Ga4AlAs2Sb3 (Cm, No. 8), v_Sb^× (next to 4 Ga), relative to the pure elements, supercell of 30 atoms | SCAN+rVV10 (remark: doubtful: it includes the strain energy of another functional's geometry) | defect formation enthalpy ΔH_f 3.14 eV
MgPdGa (P-6m2, No. 187), v_Pd^×, relative to the pure elements, supercell of 36 atoms | PET-OMat-S (machine-learned potential) | defect formation enthalpy ΔH_f 2.01 eV
Pd3AuTe8 (C2/m, No. 12), v_Te^× (site 3 of 3), relative to the pure elements, supercell of 36 atoms | TM (remark: doubtful: it includes the strain energy of another functional's geometry) | defect formation enthalpy ΔH_f 1.53 eV
Zr8C3N5 (Cm, No. 8), v_Zr^× (site 3 of 8), relative to the pure elements, supercell of 48 atoms | PBEsol | defect formation enthalpy ΔH_f 5.90 eV
Hf5TiN5 (C2/m, No. 12), v_N^× (site 1 of 3), relative to the pure elements, supercell of 33 atoms | r²SCAN (remark: doubtful) | defect formation enthalpy ΔH_f 3.57 eV
half-Heusler NiMnSb, v_Sb^×, relative to the pure elements, supercell of 24 atoms | r²SCAN | defect formation enthalpy ΔH_f 4.09 eV
Ti2Si3 (P6_3/mmc, No. 194), v_Ti^×, supercell of 40 atoms, under silicon-rich conditions | HSE06 (remark: doubtful: it includes the strain energy of another functional's geometry) | defect formation enthalpy ΔH_f 2.29 eV
La2ScPt3Si4 (P-4m2, No. 115), Pt_i^×, relative to the pure elements, supercell of 30 atoms | HSE06 (remark: doubtful: it includes the strain energy of another functional's geometry) | defect formation enthalpy ΔH_f 0.80 eV
In3GaSe2S2 (P3m1, No. 156), Ga_Se^× (site 2 of 4), relative to the pure elements, supercell of 48 atoms | HSE06+D3(BJ) (remark: doubtful: it includes the strain energy of another functional's geometry) | defect formation enthalpy ΔH_f 3.39 eV
AuCu4Sn (F-43m, No. 216), v_Sn^×, relative to the pure elements, supercell of 24 atoms | r²SCAN (remark: doubtful) | defect formation enthalpy ΔH_f 1.08 eV
KTaO3 (Cmmm, No. 65), v_O^× (site 2 of 3), relative to the pure elements, supercell of 40 atoms | LDA (remark: doubtful: it includes the strain energy of another functional's geometry) | defect formation enthalpy ΔH_f 6.53 eV
SrPb3Ti4O12 (Amm2, No. 38), v_Pb^× (site 1 of 3), relative to the pure elements, supercell of 40 atoms | HSE06 (remark: doubtful: it relaxed to a cell whose proportions differ from the given one's by over 8%) | defect formation enthalpy ΔH_f 4.14 eV
Ti2Rh (Cmcm, No. 63), v_Rh^×, supercell of 36 atoms, under titanium-rich conditions | r²SCAN | defect formation enthalpy ΔH_f 0.92 eV
BaGa2B2O7 (Cmcm, No. 63), v_Ga^×, relative to the pure elements, supercell of 24 atoms | r2SCAN+D3(BJ) (remark: doubtful: it includes the strain energy of another functional's geometry) | defect formation enthalpy ΔH_f 10.29 eV
Pb4CdSTe4 (P-1), neutral Pb vacancy (next to 3 S and 3 Te), 30-atom cell, from the pure elements | r2SCAN+SOC (remark: doubtful: it includes the strain energy of another functional's geometry) | defect formation enthalpy ΔH_f 1.61 eV
TlAu3O6 (C2/m, No. 12), Tl_i^×, relative to the pure elements, supercell of 30 atoms | LDA (remark: doubtful: it includes the strain energy of another functional's geometry) | defect formation enthalpy ΔH_f 1.41 eV
YCo3Ga2 (P6/mmm, No. 191), Ga_i^×, relative to the pure elements, supercell of 36 atoms | PBEsol | defect formation enthalpy ΔH_f 0.91 eV
BaAuCu (P-6m2, No. 187), v_Au^×, relative to the pure elements, supercell of 24 atoms | r2SCAN+SOC | defect formation enthalpy ΔH_f 1.74 eV
RbSnCl2I (P-1, No. 2), Rb_i^×, relative to the pure elements, supercell of 30 atoms | HSE06 | defect formation enthalpy ΔH_f -0.59 eV
SrAg2Te2 (P-3m1, No. 164), Sr_i^×, relative to the pure elements, supercell of 45 atoms | PBEsol+D3(BJ) (remark: doubtful: it includes the strain energy of another functional's geometry) | defect formation enthalpy ΔH_f -0.61 eV
Pt3CuAl6 (P3m1, No. 156), Cu_Al^× (site 5 of 6), relative to the pure elements, supercell of 40 atoms | r2SCAN-L (remark: doubtful: it includes the strain energy of another functional's geometry) | defect formation enthalpy ΔH_f 1.25 eV
VMoC (P3m1), neutral V vacancy, 27-atom cell, from the pure elements | rMS-RPBEl (remark: doubtful: it includes the strain energy of another functional's geometry) | defect formation enthalpy ΔH_f 4.25 eV
Ta2AlC (R3m), neutral C vacancy, 28-atom cell, from the pure elements | r2SCAN+SOC (remark: doubtful: it includes the strain energy of another functional's geometry) | defect formation enthalpy ΔH_f 2.25 eV
In2BPAs2 (Imm2, No. 44), P_i^×, relative to the pure elements, supercell of 30 atoms | HSE06 (remark: doubtful: it includes the strain energy of another functional's geometry) | defect formation enthalpy ΔH_f -1.05 eV
IrIn2O6 (Pnnm, No. 58), v_In^×, relative to the pure elements, supercell of 36 atoms | SOGGA (remark: doubtful: it includes the strain energy of another functional's geometry) | defect formation enthalpy ΔH_f 5.94 eV
Mn4CrO8 (C2/m), neutral Cr-on-Mn antisite (site 1 of 3), 26-atom cell, from the pure elements | PBEsol (remark: not the ground state) | defect formation enthalpy ΔH_f -0.50 eV
Fr2AgInCl6 (Fm-3m, No. 225), v_Fr^×, relative to the pure elements, supercell of 40 atoms | r2SCAN+D4 | defect formation enthalpy ΔH_f 5.51 eV
CaH12O6Cl2 (P321), neutral H interstitial, 42-atom cell, from the pure elements | PBEsol (remark: doubtful: the cell's symmetry or starting geometry may have kept it from a lower structure) | defect formation enthalpy ΔH_f 3.25 eV
TaNbRu4Rh2 (Pmm2, No. 25), v_Ru^× (site 4 of 4), relative to the pure elements, supercell of 32 atoms | r²SCAN | defect formation enthalpy ΔH_f 2.21 eV
RhCo5Pt2 (I4/mmm), neutral Rh-on-Co antisite (next to 8 Co and 4 Pt), 32-atom cell, from the pure elements | r²SCAN | defect formation enthalpy ΔH_f 0.06 eV
CrNi9Cu2 (P4/mmm, No. 123), Ni_Cr^×, relative to the pure elements, supercell of 48 atoms | BEEF-vdW (remark: doubtful: it includes the strain energy of another functional's geometry) | defect formation enthalpy ΔH_f 0.08 eV
TiMoS2Te2 (P-6m2, No. 187), Te_Ti^×, relative to the pure elements, supercell of 24 atoms | r2SCAN+D3(BJ) | defect formation enthalpy ΔH_f 4.91 eV